Simulation summary

At the PBEsol level, ThYP2 [P4/mmm, tetragonal] shows a density of 6.79 g/cm³ and a states at Fermi level of 0.35 per eV per atom.

According to r2SCAN, Zr3Cd [Pm-3m] has a density of 7.27 g/cm³, an energy above competing phases of 18 meV/atom, a cohesive energy of 4.61 eV/atom and a states at Fermi level of 0.74 per eV per atom.

According to r2SCAN, Li3(N3)Br2 [C2] has a density of 2.50 g/cm³.

According to r2SCAN, Zr5Bi3As [P63/mcm] has a density of 9.49 g/cm³, an energy above competing phases of 30 meV/atom, a cohesive energy of 4.90 eV/atom and a states at Fermi level of 0.69 per eV per atom.

According to r²SCAN+rVV10, BiSnPdBa [Cmcm, orthorhombic] has a density of 8.18 g/cm³, a cohesive energy of 3.97 eV/atom and a states at Fermi level of 0.374 per eV per atom.

At the r2SCAN level, Sc3CaO4 [Pm-3m, cubic] shows a density of 4.29 g/cm³, an energy above competing phases of 150 meV/atom, a cohesive energy of 6.27 eV/atom and a states at Fermi level of 0.35 per eV per atom.

At the r²SCAN+rVV10 level, PtRb2 [P63/mmc, hexagonal] shows a density of 6.28 g/cm³ and a cohesive energy of 2.56 eV/atom.

At the r2SCAN level, Nb3K4SbO12 [R-3m, rhombohedral] shows a density of 4.91 g/cm³ and a cohesive energy of 5.49 eV/atom.

At the r2SCAN level, ReWB [Fmmm, orthorhombic] shows a density of 17.78 g/cm³, a cohesive energy of 7.48 eV/atom and a states at Fermi level of 0.56 per eV per atom.

According to r2SCAN, InO(OH) [Pmn21] has a density of 6.11 g/cm³, an energy above competing phases of -3 meV/atom and a cohesive energy of 4.18 eV/atom. Measurements on it find a density of 6.25 g/cm³ (X-ray density).

According to r²SCAN+rVV10, AgAu2I3 [C2221] has a density of 7.43 g/cm³ and a cohesive energy of 2.58 eV/atom.

According to r²SCAN+rVV10, Cs2AuN3 [P4/mbm] has a density of 5.30 g/cm³, an energy above competing phases of 23 meV/atom and a cohesive energy of 3.56 eV/atom.

At the r²SCAN+rVV10 level, In2HgSe4 [I-4, tetragonal] shows a density of 6.20 g/cm³, an energy above competing phases of -22 meV/atom and a cohesive energy of 2.98 eV/atom. In experiments on it, the density is 6.3 g/cm³ (defect chalcopyrite).

At the r²SCAN+rVV10 level, Cd7Te6Br2 [P-4m2, tetragonal] shows a density of 5.59 g/cm³, an energy above competing phases of 25 meV/atom and a cohesive energy of 2.42 eV/atom.

At the r²SCAN+rVV10 level, Zn2Ba2Sb3 [I4/mmm, tetragonal] shows a density of 6.05 g/cm³, an energy above competing phases of 108 meV/atom, a cohesive energy of 3.05 eV/atom and a states at Fermi level of 0.41 per eV per atom.

At the rev-vdW-DF2 level, TaICl6 [C2] shows a density of 3.55 g/cm³ and an energy above competing phases of 20 meV/atom.

At the r2SCAN level, ReRbO4 [I41/amd, tetragonal] shows a density of 4.73 g/cm³, an energy above competing phases of 29 meV/atom and a cohesive energy of 5.30 eV/atom. Experiment gives ReRbO4 (H0_4, I41/a) a density of 4.99 g/cm³.

At the r2SCAN level, Sn3AuBa [P4/nmm, tetragonal] shows a density of 7.92 g/cm³, an energy above competing phases of 39 meV/atom, a cohesive energy of 3.57 eV/atom and a states at Fermi level of 0.31 per eV per atom.

At the r²SCAN+rVV10 level, Tl4Sr5I2 [I4/mmm, tetragonal] shows a density of 6.63 g/cm³, an energy above competing phases of 47 meV/atom, a cohesive energy of 2.87 eV/atom and a states at Fermi level of 0.28 per eV per atom.

According to r²SCAN+D4, Zr4O2N3F3 [P1, triclinic] has a density of 5.55 g/cm³ and an energy above competing phases of 19 meV/atom.

According to r2SCAN, ThPtHg2 [F-43m] has a density of 15.18 g/cm³, an energy above competing phases of 159 meV/atom, a cohesive energy of 3.68 eV/atom and a states at Fermi level of 0.56 per eV per atom.

At the r2SCAN level, PbBaF4 [P4/mmm, tetragonal] shows a density of 6.29 g/cm³, an energy above competing phases of 7 meV/atom and a cohesive energy of 4.76 eV/atom.

At the r2SCAN level, Pt3RuCsP2 [Amm2, orthorhombic] shows a density of 10.15 g/cm³, an energy above competing phases of 113 meV/atom, a cohesive energy of 4.89 eV/atom and a states at Fermi level of 0.48 per eV per atom.

At the r²SCAN+rVV10 level, AgLi4Cl5 [I4/mmm, tetragonal] shows a density of 2.91 g/cm³, an energy above competing phases of 25 meV/atom and a cohesive energy of 3.43 eV/atom.